Calculated properties

tetragonal AgSrSi₃ (space group I4mm); r²SCAN; lowest zone-center optical phonon frequency (negative if imaginary): 104.0 cm-1
rhombohedral Mg₂Ge₃S₃Se₂ (space group R3̄m); PET-MAD-S 1.6 (machine-learned potential); lowest zone-center optical phonon frequency (negative if imaginary): -53.42 cm-1
rhombohedral GeBi₂SeTe₃ (space group R3m); r²SCAN+rVV10; lowest zone-center optical phonon frequency (negative if imaginary): 32.14 cm-1
trigonal WTa₅ (space group P3̄m1); SevenNet-0 (machine-learned potential); lowest zone-center optical phonon frequency (negative if imaginary): 67.71 cm-1
trigonal selenium (space group P3₁21); HSE06+D3; lowest zone-center optical phonon frequency (negative if imaginary): 86.86 cm-1
CaPt3B (space group P4mm); optPBE-vdW; lowest zone-center optical phonon frequency (negative if imaginary): 85.87 cm-1
tetragonal BaSe₂S (space group P4̄2₁m), uniaxial [100] strain of -2%; HISS; lowest zone-center optical phonon frequency (negative if imaginary): 64.86 cm-1
Fe2AlSi (space group P4/mmm), -1.2% biaxial strain in the (100) plane; LDA; lowest zone-center optical phonon frequency (negative if imaginary): 226.4 cm-1
trigonal ordered Na₀.₅Li₀.₅TaS₂ (space group P3̄m1), (0001) biaxial strain, ε∥ = -1.5%, ε⊥ = 0; PET-OMAD-S (machine-learned potential); lowest zone-center optical phonon frequency (negative if imaginary): 45.71 cm-1
GeSi7 (space group Cm), on the lattice of SnSi7; PET-OMat-S (machine-learned potential); lowest zone-center optical phonon frequency (negative if imaginary): 104.0 cm-1
monoclinic ordered BCl₀.₅Br₂.₅ (space group Pm), at 4 gigapascals; HSE06+D3; lowest zone-center optical phonon frequency (negative if imaginary): 46.92 cm-1
rhombohedral InBAl₃N₅ (space group R3m); PET-MAD-S 1.6 (machine-learned potential); lowest zone-center optical phonon frequency (negative if imaginary): 78.59 cm-1
VPd7 (space group Fm-3m); GGA-PBEsol; lowest zone-center optical phonon frequency (negative if imaginary): 45.32 cm-1
monoclinic Al₄WTi₃ (space group C2/m); GGA-PBEsol; lowest zone-center optical phonon frequency (negative if imaginary): 118.1 cm-1; electron-phonon coupling strength λ: 0.431; electron mean free path (EMFP) at room temperature: 5.193 nm
tetragonal Al₂VHf (space group P4/mmm); MACE-MPA-0 (machine-learned potential); lowest zone-center optical phonon frequency (negative if imaginary): 129.8 cm-1
B20 RuGe (space group P213), -3% uniaxial strain along [001], other dimensions held; GGA-PBEsol; lowest zone-center optical phonon frequency (negative if imaginary): 116.9 cm-1
trigonal PtLaI (space group P3̄m1), (0001) biaxial strain, ε∥ = +2.25%, ε⊥ = 0; MACE-MPA-0+D3(BJ) (machine-learned potential); lowest zone-center optical phonon frequency (negative if imaginary): 32.30 cm-1
C40 tungsten disilicide, uniaxial [112̄0] strain of +0.8%; PET-MAD-S 1.6 (machine-learned potential); lowest zone-center optical phonon frequency (negative if imaginary): 149.1 cm-1
Ag2ZnPbSe4 (space group I-4); r²SCAN; lowest zone-center optical phonon frequency (negative if imaginary): 24.07 cm-1
rhombohedral In₂LaCsBr₆ (space group R3); GGA-PBEsol; lowest zone-center optical phonon frequency (negative if imaginary): 28.19 cm-1
tetragonal Pt₂MnNb (space group I4/mmm); r²SCAN (remark: not the ground state); lowest zone-center optical phonon frequency (negative if imaginary): 115.3 cm-1
orthorhombic CN (space group Pnnm), (010)-plane biaxial strain: +1%; GGA-PBEsol; lowest zone-center optical phonon frequency (negative if imaginary): 268.9 cm-1; directionally averaged lattice thermal conductivity κL at room temperature: 446.4 W/(m K); κl,avg (300 K, no isotope scattering): 455.9 W/(m K)
rhombohedral KBrF₂ (space group R3̄m); PET-MAD-S 1.6 (machine-learned potential); lowest zone-center optical phonon frequency (negative if imaginary): 96.72 cm-1
rhombohedral ZnIr₂Sr (space group R3̄m); vdW-DF-cx; lowest zone-center optical phonon frequency (negative if imaginary): 61.60 cm-1
tetragonal ordered Ba₀.₈Sr₀.₂O (space group I4/m); rigid-ion Morse (force field); lowest zone-center optical phonon frequency (negative if imaginary): 88.55 cm-1
rhombohedral SnAu₅ (space group R32); r²SCAN; lowest zone-center optical phonon frequency (negative if imaginary): 33.80 cm-1
CaClI (space group C2/m), +1.5% uniaxial strain along [001]; r²SCAN+D3(BJ); lowest zone-center optical phonon frequency (negative if imaginary): 42.75 cm-1
orthorhombic PdV (space group Pmma), uniaxial [100] strain of +1.5%; optPBE-vdW; lowest zone-center optical phonon frequency (negative if imaginary): 40.73 cm-1
monoclinic bismuth sulfoiodide (space group C2/m); MACE-MPA-0+D3(BJ) (machine-learned potential); lowest zone-center optical phonon frequency (negative if imaginary): 40.18 cm-1
tetragonal Cs₂GeCl₅I (space group I4mm); PET-OMAD-S (machine-learned potential); lowest zone-center optical phonon frequency (negative if imaginary): 35.98 cm-1
CoNi3In4 (space group Im-3m); r²SCAN; lowest zone-center optical phonon frequency (negative if imaginary): 67.25 cm-1
cubic InPt₂Mg (space group Fm3̄m); GGA-PBEsol; lowest zone-center optical phonon frequency (negative if imaginary): 81.18 cm-1